DFT results

When the (100) surface plane of perovskite yttrium orthoscandate is calculated with r²SCAN, the surface energy is 1.43 J/m2.
When the (010) surface plane of Ti₂ZnGa₃ [Cmmm, no. 65] is calculated with r²SCAN, the surface energy is 1.51 J/m2.